First-principles data

[LDA] LiZrIrSi in F4̄3m: conduction-band effective mass = 0.43 m0
[PET-OMat-S (machine-learned potential)] Na₂ThAs₂ in P3̄m1, biaxial ε_∥ = +1.2%, (112̄0) plane: lowest zone-center optical phonon frequency (negative if imaginary) = 94.68 1/cm